SevenNet-0 (machine-learned potential) run on orthorhombic Ti3CoPd2Ge3 (space group Amm2) finished: formation energy = -0.71 eV/atom
GGA-PBE run on HfTiO4 (space group P21212), -3% biaxial strain in the (001) plane finished: longest distance from O to its first shell of neighbours = 2.194 Å, strain normal to the (001) plane = 3.273 %
GLLB-SC run on tetragonal Sr2HfTiO6 (space group P4/mmm), +1% uniaxial strain along [100] (remark: doubtful) finished: hole mass (harmonic mean over directions) = 1.392 m_e
GGA-PBEsol run on MnFe2Pt9 (space group P4/mmm) finished: density of states within about 0.4 eV of the Fermi level = 0.919 states/eV per atom, spin polarisation near the Fermi level = -18.20 %, largest spin moment on one atom = 3.674 μB
GGA-PBEsol run on Li4NaF5 (space group I4/mmm) finished: density = 2.648 g/cm³, mean distance to the nearest neighbour = 1.969 Å, lattice constant a = 2.984 Å, lattice constant c = 20.53 Å, mean distance from the Na site to its 4 nearest neighbours = 2.110 Å
GGA-PBEsol run on beta-Lu2Si2O7, +2% biaxial strain in the (010) plane, other dimensions held finished: electron effective mass = 0.44 m_e
PET-MAD-S 1.6 (machine-learned potential) run on monoclinic SnGeSi4N8 (space group Pm) finished: formation energy = -0.76 eV/atom
GW (G0W0 from PBE) run on InAlN2 (space group P3m1), -1.5% biaxial strain in the (0001) plane finished: calculated band gap = 1.96 eV [measured: Al0.5In0.5N (alloy, wurtzite, P63mc): optical gap 2.56 eV (film, sputtered on sapphire, degenerate n-type 10^20-10^21 cm-3, Burstein-Moss shifted)]
PET-OMAD-S+D3(BJ) (machine-learned potential) run on In2TeSe (space group P63mc) finished: bulk modulus = 32 GPa
r2SCAN meta-GGA run on hexagonal TaPbSe2 (space group P-6m2), at 4 GPa finished: density of states within about 0.2 eV of the Fermi level = 0.385 states/eV per atom, mean Fermi velocity = 5.338 10⁵ m/s
MACE-MPA-0 (machine-learned potential) run on tetragonal SrPbTi2O6 (space group P4/mmm), -0.5% biaxial strain in the (001) plane finished: energy relative to the unstrained cell = 0.638 meV/atom, mean in-plane stress, positive in tension = -1.668 GPa
GGA-PBEsol run on NiSn (space group Pnma) finished: density = 9.079 g/cm³, mean distance to the nearest neighbour = 2.519 Å, lattice constant a = 5.797 Å, lattice constant b = 3.836 Å, lattice constant c = 5.836 Å, mean distance from the Sn site to its 8 nearest neighbours = 2.740 Å
GFN1-xTB (tight binding) run on trigonal W3ReS6Se2 (space group P3m1) (remark: doubtful: it relaxed to a cell whose proportions differ from the given one's by over 8%) finished: density of states within about 0.4 eV of the Fermi level = 0.259 states/eV per atom, shear modulus (Hill average) = 26.30 GPa, Young's modulus (Hill average) = 67.71 GPa, elastic constant C11 = 138.4 GPa, elastic constant C12 = 42.48 GPa, elastic constant C13 = 14.37 GPa
GGA-PBEsol run on monoclinic InGa5P3As3 (space group Pm), +3% uniaxial strain along [001] finished: lattice constant a = 5.524 Å, lattice constant b = 3.963 Å, lattice constant c = 12.32 Å, density = 4.810 g/cm³, mean distance to the nearest neighbour = 2.414 Å, shortest distance from Ga to its first shell of neighbours = 2.375 Å
GGA-PBE run on antiperovskite Cr3GaN (space group Pm-3m) finished: density = 7.130 g/cm³, mean distance to the nearest neighbour = 2.069 Å, lattice constant a = 3.822 Å, mean distance from the Cr site to its 2 nearest neighbours = 1.911 Å [measured: a = 3.876 Å (perovskite)]
GGA-PBEsol run on trigonal CdHgBe2S4 (space group P3m1), +0.75% uniaxial strain along [0001] finished: lattice constant a = 3.720 Å, lattice constant c = 12.85 Å, density = 4.953 g/cm³, mean distance to the nearest neighbour = 2.235 Å, shortest distance from Cd to its first shell of neighbours = 2.466 Å, longest distance from Cd to its first shell of neighbours = 2.485 Å